Computed values

Compound & Space group & System & Method & Remark & Result \\
\hline
InCo2Ta & Fm-3m & at the lattice parameters of TaRu2In & r²SCAN+rVV10 & - & magnetic moment per atom 0.50 μB per atom \\
IrSiS & P21/c & - & r2SCAN & without LO-TO splitting & highest optical phonon frequency at Γ 526 cm⁻¹ \\
Mo4S3SeTe4 & P3m1 & -0.8% biaxial strain in the (0001) plane & r²SCAN+rVV10 & without LO-TO splitting & highest optical phonon frequency at Γ 439 cm⁻¹ \\
ordered InP0.2Sb0.8 & Imm2 & - & Hartree-Fock & - & calculated E_gap 5.29 eV \\
ordered Ge0.125Si0.875 & Amm2 & - & r2SCAN & - & isotropic shear modulus μ (Hill approximation) 68.01 GPa; VRH Young's modulus 164.6 GPa; Poisson's ratio (Voigt–Reuss–Hill average) 0.210; empirically predicted hardness HV 10.27 GPa; longitudinal wave velocity of the polycrystalline aggregate 8.221 km s⁻¹ \\
Y2ZnFe3 & R-3m & - & r2SCAN & doubtful & bulk modulus 78 GPa \\
Rh3IrMo4 & I4/mmm & - & PET-OMAD-S (machine-learned potential) & - & mean atomic volume 14.3 Å3/atom \\
BaRh2GeAs & I4mm & +3% biaxial strain in the (001) plane & HSE06 & - & minimum optical phonon frequency ω_min at the Γ point (imaginary modes negative) 76.82 cm⁻¹ \\
ordered CuIn0.5Ga0.5S2 & I-4 & - & r2SCAN & - & mean atomic volume 19.9 Å3/atom \\
CdPbSSe & P3m1 & - & PBEsol & - & bulk modulus 49 GPa \\
Cd2BaSb & P4mm & - & HSE06 & without LO-TO splitting & highest optical phonon frequency at Γ 124 cm⁻¹ \\
V2O & P-3m1 & - & LDA & - & mean density of states in a window of roughly ±0.2 eV centred on EF 0.661 states/eV per atom; mean Fermi velocity ⟨vF⟩ 2.570 10⁵ m/s \\